Calculated properties

unsupported (001) nanosheet of 6 cation layers taken from the θ polymorph of Al2O3 (C2/m), indices in the a, b, c = 11.8, 2.9, 5.6 Å setting, adsorbate-free / one-shot HSE06 on r²SCAN+rVV10 orbitals and geometries (remark: not checked against measurements) / energy of the crystal that it was cut from relative to the bulk α (corundum, R-3c) phase: 45.1 meV per cation